Calculated properties

r²SCAN+rVV10 predicts that vacancy-compensated Mg-doped Pca2₁ Hf0.5Zr0.5O2, Mg on 6.25% of cation sites and vacancies on 3.12% of O sites (biaxially strained (-2%) (001) film, single Hf15Zr15Mg2O62 SQS, coherent polarization reversal through the tetragonal structure) (remark: this method missed its lab check; real films switch at far lower fields) has an intrinsic coercive field from max. dE/dP along the path, forward switching of 8.1 MV/cm and an intrinsic switching field from the maximum slope of the energy path, backward of 7.5 MV/cm.